At the DFT (r2SCAN) level, the (100) surface of Fe2Pd3Ni in C2/m (11.8 Å film) shows a γ_surf of 1.85 J/m².
At the hybrid DFT (HSE06) level, a neutral Se vacancy (VSe) (next to 3 Cd and 1 Zn) in Cd3Zn2SSe4 in Cm, monoclinic (30-atom cell, from the pure elements) (remark: doubtful: it includes the strain energy of another functional's geometry) shows a defect formation enthalpy ΔHf of 2.68 eV.
At the DFT (PBEsol) level, a neutral Ta vacancy (VTa) in TaCo4Ag in F-43m, cubic (24-atom cell) shows an avg. 1NN radial relaxation around the defect (+ outward, − inward) of 0.000 Å and a greatest distance moved by any host atom of 0.099 Å.
At the DFT (PBEsol) level, Ba3NiRu2Ir3Sb6 in F222, orthorhombic shows a density of states within about 0.4 eV of the Fermi energy of 0.615 states/eV per atom.